{"formula": "a free-standing (011) film of 8 cation layers cut from polar orthorhombic (Pca21) HfO2", "case": "polar axis c, with 1 × (O replaced by 2 Cl) on each face per 37 Å² cell", "xc": "one-shot HSE06 on r²SCAN+rVV10 orbitals and geometries", "remark": "not checked against measurements; it may have no barrier to the lower form; only metastable; the k-mesh can miss a band edge", "electron affinity of the P+ face measured from the bulk EC [eV]": 2.53, "E_vac − E_CBM(bulk) at the negative polar face [eV]": 3.92}
{"formula": "saturated AlN(10-10) with one Al–NH2 bond per topmost Al and one N–H bond per topmost N", "case": "band of the N-C stretch of CH3 bonded to N (mixed with the C-C stretch of CH3 bonded to C; the 2nd highest in wavenumber of 3 such; one mode per cell) at the reacting site after the step N-H* + Hf(NEtMe)4 → N-Hf(NEtMe)3* + HNEtMe, A_cell = 0.9 nm²", "xc": "DFT-PBEsol", "remark": "the product may have lower forms", "harmonic vibrational wavenumber ν̃ [cm⁻¹]": 1051}
{"formula": "GeI4(ads) on clean Cu(111)", "case": "coverage 1.14 per nm², reacted: split into GeI (on Cu) and 3 × I (on Cu), 3 Ge-I bonds opened", "xc": "rev-vdW-DF2", "remark": "the same calculation in r2SCAN+rVV10 missed its lab check", "ΔE_ads, reactive, from the gas phase (exothermic < 0) [eV]": -4.67}
{"formula": "methylated amorphous SiO2 (a model of SiOCH), with 2.8 Si-CH3 and 1.4 OH per nm², carrying the product of O-H* + Mo(NtBu)2(NMe2)2 → O-Mo(NtBu)2(NMe2)* + HNMe2", "case": "H2 adsorbed, slab cell with a surface area of 1.45 nm²", "xc": "optB88-vdW//r²SCAN+rVV10", "remark": "not checked against measurements; one patch of a glass that a learned potential made; the reference surface relaxed to a lower form; the slab may have a lower form", "non-dissociative adsorption energy (negative if bound) [eV]": -0.08}
{"formula": "otherwise H-covered Si(001)-2×1", "case": "reaction SiH3* → SiH* + H2(g) (elimination from an adsorbed fragment; the group's H leaves with one of its own H atoms) at the two atoms of one dimer (Ge-SiH3 and Ge-H), 2.36 nm² cell", "xc": "ωB97M-V//r²SCAN+rVV10 with a CCSD(T) cluster correction", "remark": "not checked against measurements", "E_act [eV]": 2.33}
{"formula": "amorphous InGaZnO4 generated with a cooling rate of 3 K/ps", "case": "Zn atom (neighbours O at 1.95, 1.97 and 2.03 Å; H at 1.61 Å; nearest metal Zn at 2.80 Å; 1.61 Å from the defect) at interstitial H (charge -1; as H on metal; nearest metals Zn at 1.6 Å, Zn at 1.9 Å, In at 2.5 Å, Zn at 2.7 Å and In at 2.8 Å)", "xc": "LAK ΔSCF on r²SCAN geometries", "remark": "not checked against measurements; a learned potential made the glass; usually not the lowest form at this charge; includes a lasting rearrangement of the glass; without the cell's charged background, about 0.2 eV higher per unit of positive charge", "Zn 2p BE shift vs. mean Zn BE of the defect-free film [eV]": -0.14}
{"formula": "4H-polytype SiC(0001) covered by H", "case": "reaction H* + H* → H2(g) (recombinative desorption) at two neighbouring top atoms (Si-H and Si-H), lateral cell area of 0.98 nm²", "xc": "RPBE//r²SCAN+rVV10", "remark": "not checked against measurements", "E_rxn to fully separated products [eV]": 2.85}
{"formula": "one Sr atom on defect-free freestanding single-layer 1T-PtSe2", "case": "at the saddle point for penetration through the sheet", "xc": "r²SCAN+rVV10", "out-of-plane distance from the center plane of the sheet [Å]": 0.00, "QTAIM charge of Sr [e]": 1.42, "μ_Sr (Hirshfeld) [Bohr magnetons]": 0.00, "total spin magnetic moment [Bohr magnetons]": 0, "minimum Sr–Pt distance [Å]": 2.76, "minimum Sr–Se distance [Å]": 2.96}